r²SCAN run on LaMgPd (P-62m, No. 189) finished: one-dimensional r.m.s. amplitude of vibration of lanthanum atoms at 298 K = 0.108 angstrom, one-dimensional r.m.s. amplitude of vibration of magnesium atoms at 298 K = 0.115 angstrom, one-dimensional r.m.s. amplitude of vibration of palladium atoms at 298 K = 0.124 angstrom
r²SCAN run on RhSbO₄ (I4₁md, No. 109) finished: one-dimensional r.m.s. amplitude of vibration of rhodium atoms at 298 K = 0.050 angstrom, one-dimensional r.m.s. amplitude of vibration of antimony atoms at 298 K = 0.052 angstrom, one-dimensional r.m.s. amplitude of vibration of oxygen atoms at 298 K = 0.079 angstrom
r2SCAN+U run on CsFe2F6 (Pnma) finished: one-dimensional r.m.s. amplitude of vibration of cesium atoms at 298 K = 0.158 angstrom, one-dimensional r.m.s. amplitude of vibration of iron atoms at 298 K = 0.092 angstrom, one-dimensional r.m.s. amplitude of vibration of fluorine atoms at 298 K = 0.132 angstrom
r²SCAN run on Pd₇Se₄ (P2₁2₁2, No. 18) finished: one-dimensional r.m.s. amplitude of vibration of palladium atoms at 298 K = 0.096 angstrom, one-dimensional r.m.s. amplitude of vibration of selenium atoms at 298 K = 0.092 angstrom
r2SCAN+U run on Ba₄Mn₃HfO₁₂ (R-3m, No. 166) finished: one-dimensional r.m.s. amplitude of vibration of barium atoms at 298 K = 0.079 angstrom, one-dimensional r.m.s. amplitude of vibration of manganese atoms at 298 K = 0.056 angstrom, one-dimensional r.m.s. amplitude of vibration of hafnium atoms at 298 K = 0.055 angstrom, one-dimensional r.m.s. amplitude of vibration of oxygen atoms at 298 K = 0.080 angstrom
r2SCAN+U run on manganese chromate (MnCrO₄) (Cmcm, No. 63) finished: one-dimensional r.m.s. amplitude of vibration of manganese atoms at 298 K = 0.087 angstrom, one-dimensional r.m.s. amplitude of vibration of chromium atoms at 298 K = 0.077 angstrom, one-dimensional r.m.s. amplitude of vibration of oxygen atoms at 298 K = 0.101 angstrom
r2SCAN+rVV10 run on La₃Cu₃Bi₄ (I-43d, No. 220) finished: one-dimensional r.m.s. amplitude of vibration of lanthanum atoms at 298 K = 0.085 angstrom, one-dimensional r.m.s. amplitude of vibration of copper atoms at 298 K = 0.099 angstrom, one-dimensional r.m.s. amplitude of vibration of bismuth atoms at 298 K = 0.081 angstrom
r²SCAN run on YNiB₄ (I4/mmm, No. 139) finished: one-dimensional r.m.s. amplitude of vibration of yttrium atoms at 298 K = 0.062 angstrom, one-dimensional r.m.s. amplitude of vibration of nickel atoms at 298 K = 0.057 angstrom, one-dimensional r.m.s. amplitude of vibration of boron atoms at 298 K = 0.064 angstrom
r²SCAN run on YbPdH₃ (Pm-3m, No. 221) finished: one-dimensional r.m.s. amplitude of vibration of ytterbium atoms at 298 K = 0.092 angstrom, one-dimensional r.m.s. amplitude of vibration of palladium atoms at 298 K = 0.086 angstrom, one-dimensional r.m.s. amplitude of vibration of hydrogen atoms at 298 K = 0.169 angstrom
r²SCAN run on ordered CuAlTe₀.₅S₁.₅ (C2, No. 5) finished: one-dimensional r.m.s. amplitude of vibration of copper atoms at 298 K = 0.125 angstrom, one-dimensional r.m.s. amplitude of vibration of aluminum atoms at 298 K = 0.093 angstrom, one-dimensional r.m.s. amplitude of vibration of tellurium atoms at 298 K = 0.091 angstrom, one-dimensional r.m.s. amplitude of vibration of sulfur atoms at 298 K = 0.091 angstrom
r²SCAN run on ScCoC₂ (P4/nmm, No. 129) finished: one-dimensional r.m.s. amplitude of vibration of scandium atoms at 298 K = 0.062 angstrom, one-dimensional r.m.s. amplitude of vibration of cobalt atoms at 298 K = 0.058 angstrom, one-dimensional r.m.s. amplitude of vibration of carbon atoms at 298 K = 0.066 angstrom
r2SCAN+U run on cobalt rhodite (CoRh₂O₄) (Fd-3m, No. 227) finished: one-dimensional r.m.s. amplitude of vibration of cobalt atoms at 298 K = 0.070 angstrom, one-dimensional r.m.s. amplitude of vibration of rhodium atoms at 298 K = 0.053 angstrom, one-dimensional r.m.s. amplitude of vibration of oxygen atoms at 298 K = 0.068 angstrom
r²SCAN run on Mg₂RuO₄ (P4₁22, No. 91) finished: one-dimensional r.m.s. amplitude of vibration of magnesium atoms at 298 K = 0.071 angstrom, one-dimensional r.m.s. amplitude of vibration of ruthenium atoms at 298 K = 0.055 angstrom, one-dimensional r.m.s. amplitude of vibration of oxygen atoms at 298 K = 0.072 angstrom
r2SCAN+rVV10 run on Al₂Te₅ (I4/m, No. 87) finished: one-dimensional r.m.s. amplitude of vibration of aluminum atoms at 298 K = 0.114 angstrom, one-dimensional r.m.s. amplitude of vibration of tellurium atoms at 298 K = 0.113 angstrom
r²SCAN run on Mg₄NF₅ (C2/m, No. 12) finished: one-dimensional r.m.s. amplitude of vibration of magnesium atoms at 298 K = 0.085 angstrom, one-dimensional r.m.s. amplitude of vibration of nitrogen atoms at 298 K = 0.076 angstrom, one-dimensional r.m.s. amplitude of vibration of fluorine atoms at 298 K = 0.104 angstrom
r²SCAN run on K₃Cr₁₁S₁₈ (C2/m, No. 12) finished: one-dimensional r.m.s. amplitude of vibration of potassium atoms at 298 K = 0.159 angstrom, one-dimensional r.m.s. amplitude of vibration of chromium atoms at 298 K = 0.075 angstrom, one-dimensional r.m.s. amplitude of vibration of sulfur atoms at 298 K = 0.080 angstrom
r2SCAN+U run on Mn₂Pt₂O₇ (Fd-3m, No. 227) finished: one-dimensional r.m.s. amplitude of vibration of manganese atoms at 298 K = 0.074 angstrom, one-dimensional r.m.s. amplitude of vibration of platinum atoms at 298 K = 0.049 angstrom, one-dimensional r.m.s. amplitude of vibration of oxygen atoms at 298 K = 0.079 angstrom
r2SCAN+rVV10 run on cesium magnesium bromide (CsMgBr₃) (P6₃/mmc, No. 194) finished: one-dimensional r.m.s. amplitude of vibration of cesium atoms at 298 K = 0.180 angstrom, one-dimensional r.m.s. amplitude of vibration of magnesium atoms at 298 K = 0.140 angstrom, one-dimensional r.m.s. amplitude of vibration of bromine atoms at 298 K = 0.148 angstrom
r²SCAN run on Ca₃MoN₄ (Pmn2₁, No. 31) finished: one-dimensional r.m.s. amplitude of vibration of calcium atoms at 298 K = 0.088 angstrom, one-dimensional r.m.s. amplitude of vibration of molybdenum atoms at 298 K = 0.070 angstrom, one-dimensional r.m.s. amplitude of vibration of nitrogen atoms at 298 K = 0.091 angstrom
r²SCAN run on AuAl₅S₈ (F-43m, No. 216) finished: one-dimensional r.m.s. amplitude of vibration of gold atoms at 298 K = 0.129 angstrom, one-dimensional r.m.s. amplitude of vibration of aluminum atoms at 298 K = 0.091 angstrom, one-dimensional r.m.s. amplitude of vibration of sulfur atoms at 298 K = 0.084 angstrom
r²SCAN run on Sr11In3Ga4 (Fm-3m) finished: one-dimensional r.m.s. amplitude of vibration of strontium atoms at 298 K = 0.138 angstrom, one-dimensional r.m.s. amplitude of vibration of indium atoms at 298 K = 0.137 angstrom, one-dimensional r.m.s. amplitude of vibration of gallium atoms at 298 K = 0.122 angstrom
r²SCAN run on Ta₂AlC MAX phase (P6₃/mmc, No. 194) finished: one-dimensional r.m.s. amplitude of vibration of tantalum atoms at 298 K = 0.049 angstrom, one-dimensional r.m.s. amplitude of vibration of aluminum atoms at 298 K = 0.077 angstrom, one-dimensional r.m.s. amplitude of vibration of carbon atoms at 298 K = 0.058 angstrom
r²SCAN run on ZrTi₂Ni₉ (R-3m, No. 166) finished: one-dimensional r.m.s. amplitude of vibration of zirconium atoms at 298 K = 0.060 angstrom, one-dimensional r.m.s. amplitude of vibration of titanium atoms at 298 K = 0.068 angstrom, one-dimensional r.m.s. amplitude of vibration of nickel atoms at 298 K = 0.067 angstrom
r2SCAN+U run on Ba₃Mn₂O₆ (I4/mmm, No. 139) finished: one-dimensional r.m.s. amplitude of vibration of barium atoms at 298 K = 0.078 angstrom, one-dimensional r.m.s. amplitude of vibration of manganese atoms at 298 K = 0.067 angstrom, one-dimensional r.m.s. amplitude of vibration of oxygen atoms at 298 K = 0.090 angstrom
r²SCAN run on Zr₃Ni₂₀B₆ (Fm-3m, No. 225) finished: one-dimensional r.m.s. amplitude of vibration of zirconium atoms at 298 K = 0.064 angstrom, one-dimensional r.m.s. amplitude of vibration of nickel atoms at 298 K = 0.067 angstrom, one-dimensional r.m.s. amplitude of vibration of boron atoms at 298 K = 0.075 angstrom
r²SCAN run on Ca₂Ru₂O₇ (Ima2, No. 46) finished: one-dimensional r.m.s. amplitude of vibration of calcium atoms at 298 K = 0.107 angstrom, one-dimensional r.m.s. amplitude of vibration of ruthenium atoms at 298 K = 0.056 angstrom, one-dimensional r.m.s. amplitude of vibration of oxygen atoms at 298 K = 0.087 angstrom
r²SCAN run on BaRhGe₃ (I4mm, No. 107) finished: one-dimensional r.m.s. amplitude of vibration of barium atoms at 298 K = 0.085 angstrom, one-dimensional r.m.s. amplitude of vibration of rhodium atoms at 298 K = 0.076 angstrom, one-dimensional r.m.s. amplitude of vibration of germanium atoms at 298 K = 0.092 angstrom
r²SCAN run on LiSr₃RuO₆ (R-3c, No. 167) finished: one-dimensional r.m.s. amplitude of vibration of lithium atoms at 298 K = 0.152 angstrom, one-dimensional r.m.s. amplitude of vibration of strontium atoms at 298 K = 0.077 angstrom, one-dimensional r.m.s. amplitude of vibration of ruthenium atoms at 298 K = 0.060 angstrom, one-dimensional r.m.s. amplitude of vibration of oxygen atoms at 298 K = 0.089 angstrom
r²SCAN run on SrZn(OH)₄·H₂O (P-1, No. 2) finished: one-dimensional r.m.s. amplitude of vibration of strontium atoms at 298 K = 0.118 angstrom, one-dimensional r.m.s. amplitude of vibration of zinc atoms at 298 K = 0.123 angstrom, one-dimensional r.m.s. amplitude of vibration of oxygen atoms at 298 K = 0.134 angstrom, one-dimensional r.m.s. amplitude of vibration of hydrogen atoms at 298 K = 0.190 angstrom
r²SCAN run on Na3POS3 (Cmc21) finished: one-dimensional r.m.s. amplitude of vibration of sodium atoms at 298 K = 0.164 angstrom, one-dimensional r.m.s. amplitude of vibration of phosphorus atoms at 298 K = 0.108 angstrom, one-dimensional r.m.s. amplitude of vibration of oxygen atoms at 298 K = 0.124 angstrom, one-dimensional r.m.s. amplitude of vibration of sulfur atoms at 298 K = 0.134 angstrom
r²SCAN run on potassium magnesium hydride (KMgH₃) (Pm-3m, No. 221) finished: one-dimensional r.m.s. amplitude of vibration of potassium atoms at 298 K = 0.111 angstrom, one-dimensional r.m.s. amplitude of vibration of magnesium atoms at 298 K = 0.092 angstrom, one-dimensional r.m.s. amplitude of vibration of hydrogen atoms at 298 K = 0.161 angstrom
r²SCAN run on AgZnPdF₆ (C2/c, No. 15) finished: one-dimensional r.m.s. amplitude of vibration of silver atoms at 298 K = 0.121 angstrom, one-dimensional r.m.s. amplitude of vibration of zinc atoms at 298 K = 0.120 angstrom, one-dimensional r.m.s. amplitude of vibration of palladium atoms at 298 K = 0.108 angstrom, one-dimensional r.m.s. amplitude of vibration of fluorine atoms at 298 K = 0.144 angstrom